Calculated properties

crystal & case & functional & remark & mixing energy relative to isostructural AlGa$_5$Se$_6$ and AlIn$_5$Se$_6$ sheets [meV atom⁻¹] \\
\hline
AlInGa4Se6 & ultrathin sheet & LAK & doubtful: it includes the strain energy of another functional's geometry & 5.552 \\